Simulation summary

crystal & space group & case & functional & remark & result \\
\hline
bare rutile SnO2(110) & - & ordered monolayer of the phosphonic acid C6H7O3P (R-PO(OH)2 → RPO3H* + H*, R = phenyl, H* on a surface anion), 4.66 molecules per nm², 2 per cell & BEEF-vdW on rev-vdW-DF2 geometries & not checked against measurements; sensitive to the slab's thickness; not every molecule is bonded to the surface; protons moved, so the layer isn't quite the equation's product & SAM formation energy per molecule vs the unfunctionalized surface and gas-phase precursor (negative if exothermic) -2.11 eV \\
baddeleyite-type HfO2 & - & substitutional Al on the Hf site next to substitutional W on the Hf site, charge -1, spin 1, about C1 symmetry, nucleus: Hf with 7 O at 2.04 to 2.25 Å, 3.45 Å from the atom with the most spin & DD-PBE0 on HSE06 geometries & hardly checked against measurements for such a metal; the isotropic part lacks core polarization & Hf-177 isotropic HFCC 7.69 MHz; axial part (A∥ − A_iso)/2 of the ¹⁷⁷Hf hyperfine tensor 0.26 MHz \\
SiO2 on 4H-SiC(0001) and (000-1) & - & Si atom (bonded to 1 H at 1.44 Å and 3 O at 1.61 to 1.64 Å; bonded to the added H; 2.6 Å into the amorphous SiO2 from the interface at the Si face (0001) of 4H-SiC) at an O vacancy with added 2 H (charge 0; 1.0 Å into the amorphous SiO2 from the interface at the Si face (0001) of 4H-SiC) in a stack & HSE & one small model of the interface & q_Si (IAO, ground state) 1.57 e \\
(110)-oriented silicon in which every top surface atom carries one H atom & - & etch step (*Si)(*SiH)2SiBr + HBr(g) → (*SiH)2SiBr2 + *SiH (HBr breaking the Si-Si back bond), 1.25 nm² cell & RPBE//r²SCAN+rVV10 & r2SCAN+rVV10 missed its lab check on barriers & activation energy Ea with respect to the adsorbed reactant state 2.46 eV; ΔE‡ measured from the separated reactants 2.48 eV; reverse barrier 2.53 eV \\
reaction of WOF2I2 with HI to form WOFI3 and HF in the gas phase & - & - & ωB97X-D3(BJ) & - & molar reaction entropy ΔrS at T = 298 K and p = 1 bar 0.8 J/(mol K); zero-point energy correction to the reaction enthalpy 5.4 kJ/mol \\
Ge(100)-(2×1) surface with every surface dimer terminated by one F per atom & - & etch step (*Ge)2(*GeF)GeF + Br(g) → (*Ge)2GeBrF + *GeF• (Br• breaking the Ge-Ge dimer bond), 1.28 nm² cell & HSE06-D3(BJ)//r²SCAN+rVV10 & not checked against measurements; without the halogen atom's spin-orbit coupling & reaction energy from the separated reactants to the product -2.02 eV \\
Pd on W's site in amorphous WSi2 & - & mean over sites & PBEsol on r²SCAN geometries & not checked against measurements; a learned potential made the glass; sites were chosen for an easy hop of the host's atom & binding energy to a neighboring W vacancy (positive = attractive) 0.33 eV; migration energy for exchange with a neighbouring W vacancy 1.18 eV; ΔEa vs W self-diffusion, vacancy hop (barrier difference − binding) -1.49 eV \\
Cu & Fm-3m & suspended (110)-oriented film, 1.14 nm in thickness,, 9 atomic layers, with 5.5 Cl atoms/nm² adsorbed in an ordered layer on the top face, 300 K, current along [001] & PBEsol on rescaled r²SCAN geometries & not checked against measurements & ballistic conductance divided by width (Gb/W) 11.9 G₀/nm; area-normalized ballistic conductance 0.810 ×10¹⁵ S/m²; ballistic conductance per unit area relative to bulk 0.725; bulk-normalized conductivity (CRTA, same τ as bulk) 0.548; ballistic conductance ratio G/G_clean (same crystallographic direction) 0.836 \\
(111)-oriented polar orthorhombic Hf0.5Zr0.5O2 (space group Pca2_1) between short-circuited (0001)-oriented ruthenium electrodes & - & 6 cation planes thick, ordered alloy, hcp Ru strained to fit the film, abrupt single-domain model, polarization counted from cubic fluorite, with Zr in place of all the outermost cations at its top interface, polarized toward the top interface, at the interface that the polarization points away from & r²SCAN+rVV10 & not checked against measurements & distance between the film's outermost cation plane and the first electrode plane 2.89 Å; intralayer buckling of the electrode's 1st layer 0.15 Å; net Bader charge on the half of the electrode adjacent to the interface 1.37 e/nm²; average atoms-in-molecules (AIM) charge q(O) of the film's outermost oxygen -1.24 e; maximum vertical offset Δz of the film's O from its outermost cations (positive toward the electrode) 0.98 Å \\
BAs (F-43m) with Ge on 3.12% of the B sites (1.1×10²¹ cm⁻³) & - & periodic array of neutral dopants, at the undoped r2SCAN lattice, no spin-orbit coupling & HSE06 on r²SCAN geometries & not checked against measurements & VBM energy of the doped crystal relative to the pristine VBM, after alignment at the host cores -0.027 eV; fraction of spectral weight preserved at the valence band edge 99 %; VBM weight on Ge 2.0 %; CBM energy of the doped crystal relative to the pristine CBM, after alignment at the host cores -0.131 eV; Bloch character retained by the conduction band edge 98 %; germanium character of the conduction band edge 5.2 % \\
freestanding 1L h-BN & - & one impact of a neutral 25 eV Ne atom, incident along the normal, on a line that passes 0.71 Å from B at the top and 0.73 Å from N at the top, slab at 0 K, at the moment of the greatest force on the projectile & r²SCAN+rVV10 on r²SCAN geometries & not checked against measurements; one trajectory, not a mean & system potential energy measured from that of the unperturbed target and the free projectile 12.64 eV \\
Cl_1 on clean GaAs(110) & - & - & rev-vdW-DF2 & the same calculation in r2SCAN+rVV10 missed its lab check on barriers & adatom migration barrier for hopping in the most favourable direction 0.561 eV; hopping diffusion barrier E_hop along the next-easiest direction after the easiest 1.154 eV \\